Calculated properties

Formula, Space group, System, Method, Remark, Result
orthorhombic Pca2_1 HfO2 with Y and Ge on 12.5% and 6.25% of the cation sites and compensating V_O on 3.12% of the O sites, -, "stress-free boundary conditions, one quasirandom Hf26Y4Ge2O62 simulation cell, whole-cell polarization switching that swaps polar and spacer layers", HSE06 on r²SCAN+rVV10 geometries, not checked against measurements, "transition-state energy for polarization switching, relative to the initial polar state 35.1 meV per formula unit"
hexagonal WC (tungsten carbide), No. 187, "Mn diffusion via vacancies, substituting for W, as a complex with a vacant W site", PBEsol on r²SCAN geometries, not checked against measurements, "E_b(solute–vacancy), with E_b > 0 for attraction 0.11 eV"